Calculated properties

[TASK] N-decorated regular Ge-Ge bond near the GeO2/Ge(001) interface, 1.1 Å into the Ge from interface 1 (remark: one site in one model; shallow levels aren't counted; the defect moves or rebonds away from this site; a nearby site is lower; a lower state of another sort isn't counted; includes a wider rearrangement of the stack): stable charge state at the Ge VBM = 1 e, equilibrium charge state at EF = EC in Ge = -1 e
[DFT-r2SCAN] H_i in the interfacial region of Al2O3 on Ge(001), 7.0 Å into the Ge from interface 2, the lower (001) face of Ge against Al2O3, bonded to 2 Ge at charge +1, bonded to 1 Ge at charge -1 (remark: one site in one model; shallow levels aren't counted): stable charge state at the Ge VBM = 1 e, equilibrium charge state at EF = EC in Ge = -1 e